Computed values

Formula & Space group & Method & Remark & Formation energy [eV/atom] \\
\hline
cubic ordered Ta0.5Nb0.5W & No. 216 & r²SCAN & - & -0.07 \\
monoclinic W5Sr5Si6 & No. 8 & GGA-PBE & doubtful: it includes the strain energy of another functional's geometry & 0.27 \\
hexagonal TaWS4 & No. 187 & PET-MAD-S 1.6 (machine-learned potential) & doubtful: it includes the strain energy of another functional's geometry & -1.06 \\
NbOTe & Pmn21 & GGA-PBEsol & - & -1.33 \\